First-principles data

Cd3ZnS4(11-20) slab (space group R3m), 8.1 Å film by r2SCAN => γ_surf 0.42 J/m2
Y2NiN2(110) slab (space group I4/mmm), 9.7 Å film by PBEsol => γ_surf 1.20 J/m2
LaIr2B2C(100) slab (space group I4/mmm), 3.8 Å film by r2SCAN => γ_surf 2.15 J/m2
EuMoO4 (space group I41/a), (001) surface, 8.6 Å film by r2SCAN => γ_surf 0.59 J/m2
AuO (space group P21/c), (110) surface, 7.8 Å film by r2SCAN+D3(BJ) => γ_surf 1.38 J/m2
Au3GaSn(010) slab (space group P2_1/m), 4.2 Å film by PBEsol => γ_surf 0.70 J/m2
Cd4SnSe5(100) slab (space group I4/mmm), 4.0 Å film by PET-MAD-S 1.6 (machine-learned potential) => γ_surf 0.31 J/m2
CaLa2Ni4Ga2(010) slab (space group C2/m), 6.2 Å film by PET-OMat-S (machine-learned potential) => γ_surf 1.05 J/m2
Sc5SbTe4(001) slab (space group I4/m), 8.7 Å film by PBEsol => γ_surf 0.46 J/m2
CoPd2(001) slab (space group C2/m), 11.9 Å film by PBEsol => γ_surf 1.62 J/m2
Ni2InGa2(0001) slab (space group P-3m1), 9.7 Å film by mBEEF (remark: doubtful: it includes the strain energy of another functional's geometry) => γ_surf 1.46 J/m2
La3RhAg2In3 (space group P-62m), (10-10) surface, 6.5 Å film by PBEsol => γ_surf 0.99 J/m2
MgSc3Au2(101) slab (space group P4/mmm), 13.0 Å film by MS-B86bl (remark: doubtful: it includes the strain energy of another functional's geometry) => γ_surf 1.35 J/m2
ZrTiSn (space group I4/mmm), (100) surface, 5.9 Å film by PBEsol => γ_surf 1.99 J/m2
VCo3 (space group R-3m), (0001) surface, 13.9 Å film by r2SCAN+rVV10 (remark: doubtful: it includes the strain energy of another functional's geometry) => γ_surf 2.20 J/m2
gamma-LiFeO2(001) slab, 4.1 Å film by rigid-ion Morse (force field) => γ_surf 2.18 J/m2
CuAsO4(110) slab (space group I4_1md), 9.0 Å film by r2SCAN => γ_surf 0.49 J/m2
LaPtGe3(100) slab (space group I4mm), 6.7 Å film by r2SCAN+SOC => γ_surf 0.85 J/m2
Sr3Ni3Ga4(11-20) slab (space group R3m), 10.3 Å film by PBEsol => γ_surf 1.10 J/m2
Ti2FeCoSb2(110) slab (space group I-42d), 8.3 Å film by PBEsol => γ_surf 1.83 J/m2
Cu2ZrS3(100) slab (space group C2/m), 9.1 Å film by r2SCAN => γ_surf 0.36 J/m2
Co2Pt2Ni3 (space group I4/mmm), (001) surface, 12.2 Å film by EAM (force field) => γ_surf 2.65 J/m2
BaAuGa(001) slab (space group P2_13), 13.8 Å film by r2SCAN+SOC (remark: doubtful: it includes the strain energy of another functional's geometry) => γ_surf 0.78 J/m2
Au2SnSb(11-20) slab (space group R3m), 8.3 Å film by vdW-DF-cx (remark: doubtful: it includes the strain energy of another functional's geometry) => γ_surf 0.63 J/m2
Sc3Ir2Cu(100) slab (space group Cmmm), 9.1 Å film by r2SCAN+SOC (remark: doubtful: it includes the strain energy of another functional's geometry) => γ_surf 1.61 J/m2
TbAgTe2(100) slab (space group P-42_1m), 6.9 Å film by PBEsol (remark: not the ground state) => γ_surf 0.40 J/m2
Sc3Ru2Au (space group P4/mmm), (110) surface, 9.2 Å film by HISS (remark: doubtful: it includes the strain energy of another functional's geometry) => γ_surf 2.00 J/m2
BaCaBiBr(10-11) slab (space group R-3m), 13.5 Å film by optB88-vdW (remark: doubtful: it includes the strain energy of another functional's geometry) => γ_surf 0.56 J/m2
MnCoCdSi (space group P4mm), (110) surface, 3.9 Å film by MACE-MPA-0 (machine-learned potential) => γ_surf 1.22 J/m2
La2Pd6P (space group R-3m), (0001) surface, 22.6 Å film by r2SCAN => γ_surf 1.04 J/m2
Ti2ZnGe3(010) slab (space group Amm2), 7.3 Å film by AM05 (remark: doubtful: it includes the strain energy of another functional's geometry) => γ_surf 2.16 J/m2
MgRh4Ge6 (space group I-42m), (001) surface, 4.5 Å film by PBEsol => γ_surf 1.44 J/m2